First-principles data

r²SCAN run on (110) marcasite-type cobalt diselenide surface finished: γ_surf = 0.61 J/m^2
r²SCAN+rVV10 run on (10-13) SbAsSe3 surface (P3_1, No. 144) finished: γ_surf = 0.32 J/m^2
GGA-PBEsol run on Nb2Mn3Be (R-3m), (02-21) surface, no spin finished: γ_surf = 3.34 J/m^2
r²SCAN+D4 run on (01-12) As2PoSe2 surface (R-3m, No. 166) finished: γ_surf = 0.34 J/m^2
r²SCAN run on (111) NaLi2Mn4N3S surface (P4mm, No. 99) (remark: perhaps lowered by a distortion) finished: γ_surf = 0.40 J/m^2
r²SCAN run on (10-10) manganese monogermanide surface (P6_3/mmc, No. 194) finished: γ_surf = 1.25 J/m^2
r²SCAN run on (001) Mn4NiIr2Ga surface (I-4m2, No. 119) finished: γ_surf = 1.97 J/m^2
r²SCAN+rVV10 run on (101) AgCuZnGeTe4 surface (I-4, No. 82) finished: γ_surf = 0.48 J/m^2